Computed values

At the DFT (r2SCAN) level, Ga5Sb2As3 [I-4m2] shows a mass density of 5.405 g/cc, an average distance from each atom to its closest neighbor of 2.524 Å, an a of 4.145 Å, a unit-cell edge length c of 29.21 Å and a ⟨d⟩ from the Sb site to its 4 NNs of 2.610 Å.
At the rVV10 level, Hf2TiTe6 [P-3m1] shows a lowest optical-branch frequency at the BZ center (negative for an imaginary mode) of 18.89 cm^-1.